formula & space group & case & theory & remark & isotropic ¹³C hyperfine coupling a [MHz] & axial ¹³C hyperfine coupling b (A∥ = a + 2b) [MHz] \\
\hline
4H-SiC & P6$_3$mc & $\mathrm{V_{Si}}$–$\mathrm{O_{i}}$ complex, 4H polytype, charge -1, spin 1/2, on the hexagonal site of Si, about Cs symmetry, nucleus: C with 4 Si at 1.87 to 1.89 Å, 2.87 Å from the atom with the most spin, mean of 2 alike & r2SCAN on HSE06 geometries & in a test radical the isotropic part was over 25% off the all-electron value & 21.5 & 3.40 \\